Simulation summary

Pb3CdS4 (Imm2)
functional: optB86b-vdW
remark: doubtful: it includes the strain energy of another functional's geometry
formation energy from the elements: -0.60 eV per atom

ZrWMo$_{2}$S$_{8}$ (P$\bar{6}$m2, hexagonal), neutral vacant Mo site, supercell of 36 atoms
functional: HSE06 hybrid DFT
N(E) within ~0.4 eV of E$_{F}$: 0.110 states/eV per atom

Cd$_{3}$S$_{2}$Se (Cc, monoclinic)
functional: HSE06 hybrid DFT
formation energy from the elements: -0.75 eV per atom

SrMg$_{2}$Pt (R3m, rhombohedral), (11$\bar{2}$0) face, 6.9 Å thin film
functional: r2SCAN meta-GGA
surface formation energy: 0.75 J/m^2

NaMgSb (P4/nmm, tetragonal), (101) face, 11.8 Å thin film
functional: r2SCAN meta-GGA
ionization potential: 4.86 eV

Pt4Ni4Ga, (100) film, about 8 Å thick (on the ordered crystal's own axes), with Fe for the outermost Ni
functional: r2SCAN meta-GGA
N(E) within ~0.2 eV of E$_{F}$: 0.801 states/eV per atom
spin polarisation near the Fermi level: -51.12 %
maximum local spin moment: 3.203 μB

HfSn$_{3}$S$_{8}$ (Pm, monoclinic), neutral vacant Sn site (site 1 of 3), supercell of 24 atoms
functional: HSE06+D3(BJ)
calculated energy gap between occupied and unoccupied states: 0.190 eV
total magnetic moment per cell: 0.000 μB
maximum local spin moment: 0.000 μB

CuO (P42/mmc), Co substituting for Cu, 1 in 16
functional: r2SCAN meta-GGA
N(E) within ~0.4 eV of E$_{F}$: 0.292 states/eV per atom
spin polarisation near the Fermi level: -5.89 %
total magnetic moment per cell: 1.253 μB
maximum local spin moment: 1.400 μB

RbC (Pnma), (010) surface, 7.0 Å film
functional: HISS+SOC
EA: 0.73 eV

Y$_{2}$Pt$_{2}$In$_{3}$ (C2/m, monoclinic)
functional: r²SCAN+SOC
remark: doubtful: it includes the strain energy of another functional's geometry
formation energy from the elements: -0.91 eV per atom

SrHfZr$_{2}$N$_{4}$ (R3m, rhombohedral), Ti atom occupying a Zr lattice site (site 2 of 2), sublattice concentration 1/8
functional: DFT (PBEsol)
N(E) within ~0.4 eV of E$_{F}$: 0.252 states/eV per atom

Pb$_{2}$STe (R3m, rhombohedral), Sn atom occupying a Pb lattice site (7-fold site), sublattice concentration 1/14
functional: r2SCAN meta-GGA
a: 4.304 Å
lattice parameter c: 24.04 Å
average nearest-neighbor distance at the 7-coordinate dopant site: 3.369 Å
change in cell volume per atom: 0.104 %

ScHfIrPd (F$\bar{4}$3m, cubic), (110) face, 9.2 Å thin film
functional: HISS+SOC
remark: doubtful: it includes the strain energy of another functional's geometry
surface formation energy: 1.58 J/m^2

HfZrN$_{2}$O (I4mm, tetragonal), (100) face, 8.0 Å thin film
functional: DFT-LDA
remark: doubtful: it includes the strain energy of another functional's geometry
surface formation energy: 1.29 J/m^2

SnS2 (R-3m), sheet, 1 layer
functional: DFT-LDA
EA: 5.47 eV
lab value: SnS2 (P-3m1): electron affinity 4.2 eV

Hf6N5 (C2/m), neutral Hf interstitial, 33-atom cell, N-rich
functional: HSE06 hybrid DFT
remark: doubtful: it includes the strain energy of another functional's geometry
formation energy E$_{f}$: 14.79 eV